First-principles data

HISS predicts that V_O–N complex near the a-HfO₂/a-InGa₃Zn₂O₈ interface (z = 1.4 Å into amorphous InGa₃Zn₂O₈, with z = 0 at interface 1) (remark: one site in one model; a metastable level in HSE06; the same calculation in HSE06 missed its lab check) has an E(0/-1) − EV, with EV of amorphous InGa₃Zn₂O₈ of 2.73 eV. HISS predicts that N_O near the a-Al₂O₃/a-InGa₃Zn₂O₈ interface (a-InGa₃Zn₂O₈ side, 1.1 Å from interface 1, local coordination 2 Ga + 1 In) (remark: one site in one model; includes a wider rearrangement of the stack; not converged with the cell's size; an unsure charge correction; its depth differs with its charge; the same calculation in HSE06 missed its lab check) has an E(+5/+4) − EV, with EV of amorphous InGa₃Zn₂O₈ of 1.73 eV and an E(+4/+3) − EV, with EV of amorphous InGa₃Zn₂O₈ of 1.99 eV.